{"compound": "AlB2P2Sb", "space_group": "P3m1", "system": "under 2.5 GPa", "method": "DFT-PBE", "lowest Γ-point phonon frequency excluding acoustic modes (imaginary reported as negative) [cm-1]": 94.33}
{"compound": "HfW2Mo3N6 (hafnium tungsten molybdenum nitride)", "space_group": "P-3m1", "method": "PET-OMAD-S (machine-learned potential)", "elastic modulus C44 [GPa]": 258.5, "Voigt-Reuss-Hill Poisson ratio ν_VRH": 0.253, "aggregate compressional wave velocity VP [km s⁻¹]": 6.913, "transverse acoustic velocity vT in polycrystalline form [km s⁻¹]": 3.977, "ΘD (elastic) [K]": 607.7}
{"compound": "Ti4GeSi3", "space_group": "R3", "method": "PET-OMat-S (machine-learned potential)", "elastic modulus C11 [GPa]": 88.80, "elastic modulus C12 [GPa]": 186.9, "elastic modulus C13 [GPa]": 93.76, "elastic modulus C33 [GPa]": 212.2, "elastic modulus C44 [GPa]": 4.69}
{"compound": "In5P4As", "space_group": "I-4m2", "system": "-0.75% biaxial strain in the (001) plane", "method": "PBE+D4", "electron effective mass m* [m0]": 0.03}
{"compound": "cubic MgTi2O4", "system": "under 10 GPa", "method": "DFT (LDA)", "mean atomic volume [Å^3/atom]": 10.0}
{"compound": "Au", "space_group": "Fm-3m", "method": "DFT (r2SCAN)", "electronic density of states near the Fermi level (within about 0.2 eV) [states/eV per atom]": 0.271, "average Fermi velocity [10⁵ m/s]": 14.19}
{"compound": "YI3 (yttrium iodide)", "system": "atomically thin sheet", "method": "DFT-PBE", "⟨dNN⟩ [Å]": 3.043, "vertical distance between the top and bottom atoms [Å]": 3.535, "unit-cell edge length a [Å]": 7.699, "avg. NN distance at the Y site (6 neighbors) [Å]": 3.043}
{"compound": "HgZnS2", "space_group": "P63mc", "system": "+0.8% uniaxial strain along [11-20]", "method": "WC", "remark": "without LO-TO splitting", "ω_max(Γ) [cm-1]": 339}